Calculations on AgCu (space group #123) (uniaxial strain ε = -1.5% along [001]) with LDA yield a calculated band gap of 0.00 eV.
With optB88-vdW, we obtain for Ba3ZrTi2O9 (space group #25) (pressurized to 3 GPa) a calculated band gap of 2.18 eV.